1. amorphous InGaZnO4, Ga atom (neighbours O at 1.78, 1.81 and 1.90 Å; nearest metal Zn at 2.77 Å; 1.73 Å from the defect) with the most spin in its sphere at an O vacancy (charge +1; the missing O was bonded to 2 Ga and 1 Zn; nearest metals Ga at 1.7 Å, Ga at 1.8 Å, Zn at 2.0 Å, In at 3.7 Å and Zn at 3.8 Å): HSE06 on r²SCAN geometries (remark: a learned potential made the glass; this form is never the stable one in HSE06) net s spin on the atom (in its PAW sphere) 0.059 electrons, net p spin on the atom (in its PAW sphere) 0.082 electrons, net d spin on the atom (in its PAW sphere) 0.010 electrons